Simulation summary

Fe3Co4Ni5 in Pmm2, ε_biax = +0.5% in the (001) plane
functional: GGA-PBEsol
longest Fe bond length in the first coordination shell: 2.484 angstrom
out-of-plane strain normal to (001): -0.590 %

Sc2GeSe4 in C2/m
functional: HSE
computed VBM–CBM gap: 1.07 eV